Simulation summary

Task: estimate the LDA result for stannic oxide (space group C2/m, monoclinic).
Answer: net moment 0.0 μB/atom